DFT results

Q: What does r2SCAN give for MnSbSe (P2₁/c, #14)?
A: The magnitude of the Sb quadrupole coupling constant is 608 MHz, the highest nuclear quadrupole resonance frequency of antimony is 181 MHz, the electric field gradient V_zz at Se is 18.4 ×10²¹ V/m² and the quadrupole asymmetry parameter for selenium is 0.27.

Task: estimate the r2SCAN result for BaCu₂Zn₂ (C2/c, #15).
Answer: magnitude of the Cu quadrupole coupling constant 27.4 MHz, highest nuclear quadrupole resonance frequency of copper 14.7 MHz, electric field gradient V_zz at Zn 7.74 ×10²¹ V/m², quadrupole asymmetry parameter for zinc 0.74, magnitude of the Zn quadrupole coupling constant 22.8 MHz and highest nuclear quadrupole resonance frequency of zinc 6.31 MHz